Calculated properties

Crystal	Symmetry	Theory	Remark	Result
BaCaSn2O6	Amm2, no. 38	rigid-ion Morse (force field)	without LO-TO splitting	maximum zone-center phonon frequency (no LO-TO splitting) 786 1/cm
CsRbSbTlCl6	F-43m, no. 216	PET-MAD-S 1.6 (machine-learned potential)	-	formation energy from the elements -1.6 eV per atom
Ga6N3P2As	P3m1, no. 156	MACE-MPA-0 (machine-learned potential)	-	average volume per atom 16 A^3/atom
V4P	Pm-3m, no. 221	PET-MAD-S 1.6 (machine-learned potential)	-	average volume per atom 16 A^3/atom